Task: estimate the HSE06 result for a Ti interstitial defect in rhombohedral perovskite lanthanum aluminium oxide (with the pure elements as reservoirs) (remark: a lower state may be missing; a hybrid suits this metal reservoir poorly; not checked against measurements).
Answer: defect formation energy at the valence band maximum (q = +2) -0.96 eV, defect formation energy at the valence band maximum (q = +1) 2.74 eV and defect formation energy at the valence band maximum (q = 0) 7.74 eV

Task: estimate the transition-state theory on r2SCAN-D4//PBE0-D3(BJ) result for the gas-phase reaction ZnH(NiPr2) → ZnH(NHiPr) + propene (remark: not checked against measurements).
Answer: log10(k∞/s⁻¹) at 200 °C -14.8, log10(k∞/s⁻¹) at 300 °C -9.9 and log10(k∞/s⁻¹) at 400 °C -6.4

Task: estimate the rev-vdW-DF2 on r2SCAN+rVV10 geometries result for a single HF molecule on freestanding graphene with a pore formed by removing one six-carbon ring and capping each of the 6 edge atoms with one H (remark: r2SCAN+rVV10 missed its lab check on the few such cases measured; partly strain, at r2SCAN+rVV10's lattice constant).
Answer: potential energy at the permeation saddle point relative to infinite gas–sheet separation 0.75 eV and energy barrier Eb for crossing the membrane from the physisorption well 0.95 eV

Task: estimate the HSE06 on r2SCAN geometries result for a Zn atom (bonded to 5 O at 2.00 to 2.20 Å) in amorphous-phase InGaZnO4 (defect-free, quenched sample 3) (remark: such values missed their lab check; a learned potential made the glass).
Answer: ⁶⁷Zn C_Q 10.6 MHz